Computed values

formula	functional	remark	result
P42/nmc Nb4O5(201) on P63/mmc Al5C3N(0001)	r2SCAN+rVV10 with HSE06 band edges	this method failed a lab check: a barrier's change between two metals on one substrate	n-type Schottky barrier height 0.72 eV; p-type Schottky barrier height 1.58 eV
hexagonal NbN(10-10) deposited on orthorhombic PbO(100)	r2SCAN+rVV10 with HSE06 band edges	this method failed a lab check: a barrier's change between two metals on one substrate	n-type Schottky barrier height 2.29 eV; p-type Schottky barrier height 0.61 eV
D03 Fe3Si(110) deposited on zinc-blende AlSb(110)	r2SCAN+rVV10 with HSE06 band edges	this method failed a lab check: a barrier's change between two metals on one substrate	n-type Schottky barrier height 0.91 eV; p-type Schottky barrier height 0.64 eV
1L-WS2/PdBi2	r2SCAN+rVV10 with HSE06 band edges	this method failed a lab check: a barrier's change between two contacts, against spectra	n-type Schottky barrier height 0.364 eV; p-type Schottky barrier height 1.702 eV
a-Si0.7Zr0.3O2/Si interface	r2SCAN with hybrid band edges	a learned potential made the glass; this method failed its lab check	electron tunneling barrier 2.273 eV; hole tunneling barrier 4.801 eV
Zr3Ir on ZnO(000-1)	r2SCAN with HSE06 band edges	this method failed its lab check	n-type Schottky barrier height -0.24 eV; p-type Schottky barrier height 2.73 eV
BAs(001)–MnSi interface	r2SCAN with HSE06 band edges	this method failed a lab check: a barrier's change between two contacts on one III–V crystal; this method failed a lab check: a barrier's change between two nitrides or other such compounds on Si or Ge	n-type Schottky barrier height 1.07 eV; p-type Schottky barrier height 0.69 eV
1L-ZrNCl/Sc(0001)	r2SCAN+rVV10 with HSE06 band edges	the sheet didn't stay whole; this method failed a lab check: a barrier's change between two contacts, against spectra	n-type Schottky barrier height -0.434 eV; p-type Schottky barrier height 3.316 eV
BAs(110)–NbAu2 interface	r2SCAN with HSE06 band edges	this method failed its lab check	n-type Schottky barrier height 1.25 eV; p-type Schottky barrier height 0.51 eV
H-terminated diamond(100)–PtBi2 interface	r2SCAN with HSE06 band edges	this method failed its lab check	n-type Schottky barrier height 4.94 eV; p-type Schottky barrier height 0.36 eV
B2 HoMg(110) deposited on trigonal Ge2Sb2Te5(0001)	r2SCAN+rVV10 with HSE06 band edges	this method failed a lab check: a barrier's change between two metals on one substrate; 4f levels left out	n-type Schottky barrier height -0.01 eV; p-type Schottky barrier height 0.34 eV
6H-SiC(0001)–ReB2 interface	r2SCAN with HSE06 band edges	this method failed its lab check	n-type Schottky barrier height -0.01 eV; p-type Schottky barrier height 2.92 eV
Ga2AsP(110)–Ni2Si interface	r2SCAN with HSE06 band edges	this method failed a lab check: a barrier's change between two contacts on one III–V crystal; this method failed a lab check: a barrier's change between two nitrides or other such compounds on Si or Ge	n-type Schottky barrier height 0.96 eV; p-type Schottky barrier height 0.84 eV
BAs(110)–Be5Au interface	r2SCAN with HSE06 band edges	this method failed its lab check	n-type Schottky barrier height 1.63 eV; p-type Schottky barrier height 0.13 eV
4H-SiC(0001)–Pt2Ga3 interface	r2SCAN with HSE06 band edges	this method failed its lab check	n-type Schottky barrier height 1.69 eV; p-type Schottky barrier height 1.45 eV
α-Ga2O3(11-20)–RuAl interface	r2SCAN with HSE06 band edges	this method failed its lab check	n-type Schottky barrier height 0.22 eV; p-type Schottky barrier height 4.41 eV